crystal & space group & system & functional & remark & result \\
\hline
Ta2Si & No. 140 & Cr substitutional on Si (Cr_Si), on 1 of 8 sublattice sites & HSE06 & - & electronic density of states near the Fermi level (within about 0.4 eV) 0.444 states/eV per atom \\
Mn5FeGe3 & No. 193 & neutral vacant Ge site (Va_Ge), 36-atom simulation cell & LDA & - & electronic density of states near the Fermi level (within about 0.4 eV) 0.880 states/eV per atom; spin polarization near the Fermi level -23.45 %; total magnetic moment per cell 68.83 Bohr magnetons; maximum local spin moment 3.413 Bohr magnetons \\
NbMoSe2Te2 & No. 187 & Fe substitutional on Nb (Fe_Nb), on 1 of 4 sublattice sites & r²SCAN+rVV10 & doubtful: a missing or small moment may come from starting with too little spin, or none & electronic density of states near the Fermi level (within about 0.4 eV) 0.405 states/eV per atom \\
TiBrI2 & No. 38 & Pb substitutional on Ti (Pb_Ti), on 1 of 8 sublattice sites & rev-vdW-DF2 & - & electronic density of states near the Fermi level (within about 0.4 eV) 0.743 states/eV per atom \\
Y2Pd6Sb3 & No. 189 & - & r²SCAN-L & - & electronic density of states near the Fermi level (within about 0.4 eV) 0.443 states/eV per atom \\
Rh2Ni5Al7 & No. 10 & neutral vacant Al site (Va_Al) (site 4 of 4), 28-atom simulation cell & r²SCAN & - & electronic density of states near the Fermi level (within about 0.4 eV) 0.445 states/eV per atom \\
Na2Fe2OSe2 & No. 139 & neutral Fe interstitial (Fe_i), 35-atom simulation cell & r²SCAN & - & electronic density of states near the Fermi level (within about 0.4 eV) 0.274 states/eV per atom; spin polarization near the Fermi level -95.62 %; total magnetic moment per cell 42 Bohr magnetons; maximum local spin moment 3.456 Bohr magnetons \\
Fe3PtPdNi11 & No. 25 & Al substitutional on Fe (Al_Fe) (site 1 of 3), on 1 of 6 sublattice sites & r²SCAN & - & electronic density of states near the Fermi level (within about 0.4 eV) 0.787 states/eV per atom; spin polarization near the Fermi level -62.46 %; total magnetic moment per cell 32.02 Bohr magnetons; maximum local spin moment 3.259 Bohr magnetons \\
Nb3Te & Pm-3n & Li substituting for Nb, 4.17% Li & PBEsol & - & electronic density of states near the Fermi level (within about 0.4 eV) 0.553 states/eV per atom \\
Zr3Ir2NiZn2Ga & Cm & - & PBEsol & - & electronic density of states near the Fermi level (within about 0.4 eV) 0.625 states/eV per atom \\
Zr6RhSn & No. 200 & Cu substitutional on Rh (Cu_Rh), on 1 of 4 sublattice sites & HSE06 & - & electronic density of states near the Fermi level (within about 0.4 eV) 0.828 states/eV per atom \\
CuAl4 & No. 139 & - & WC & - & electronic density of states near the Fermi level (within about 0.4 eV) 0.341 states/eV per atom \\
Ca2Au3Bi & No. 191 & Mg substitutional on Ca (Mg_Ca) (next to 12 Au and 2 Ca), on 1 of 12 sublattice sites & HSE06 & doubtful & electronic density of states near the Fermi level (within about 0.4 eV) 0.296 states/eV per atom \\
ZrTi2Mo & No. 123 & - & PBEsol & - & electronic density of states near the Fermi level (within about 0.4 eV) 1.441 states/eV per atom \\
Pt5ZnAl2 & No. 65 & - & r²SCAN & - & electronic density of states near the Fermi level (within about 0.4 eV) 0.193 states/eV per atom \\
Fe8Pt3Ni & No. 47 & - & PBEsol & - & electronic density of states near the Fermi level (within about 0.4 eV) 1.114 states/eV per atom; spin polarization near the Fermi level -26.03 %; maximum local spin moment 2.726 Bohr magnetons \\
YNiGa & No. 62 & - & PBEsol & - & electronic density of states near the Fermi level (within about 0.4 eV) 0.673 states/eV per atom \\
Pt2NiCu9 & No. 164 & Ga substitutional on Pt (Ga_Pt), on 1 of 6 sublattice sites & r²SCAN & - & electronic density of states near the Fermi level (within about 0.4 eV) 0.396 states/eV per atom \\
Fe4SeS5 & No. 5 & - & PBEsol+SOC & - & electronic density of states near the Fermi level (within about 0.4 eV) 0.733 states/eV per atom; alloy formation enthalpy from the R-3c parent compounds Fe2Se3 and Fe2S3 8.417 meV per atom \\
LaAlGe & No. 194 & neutral vacant La site (Va_La) (site 2 of 2), 48-atom simulation cell & HSEsol & - & electronic density of states near the Fermi level (within about 0.4 eV) 0.222 states/eV per atom \\
Hf2W2C3Si & No. 194 & - & LDA & - & electronic density of states near the Fermi level (within about 0.4 eV) 0.359 states/eV per atom \\
A15 V3Sb & Pm-3n & Sn substituting for Sb, 1 in 8 & r²SCAN & - & electronic density of states near the Fermi level (within about 0.4 eV) 0.803 states/eV per atom \\
Ga2Mg5Bi & No. 139 & - & PBEsol & doubtful & electronic density of states near the Fermi level (within about 0.4 eV) 0.333 states/eV per atom; alloy formation enthalpy from the Pm-3m parent compounds GaBi3 and GaMg3 -49.86 meV per atom \\
Sr3Cu2Sn7 & No. 10 & neutral vacant Sr site (Va_Sr) (next to 4 Cu and 10 Sn), 24-atom simulation cell & PBEsol & - & electronic density of states near the Fermi level (within about 0.4 eV) 0.427 states/eV per atom \\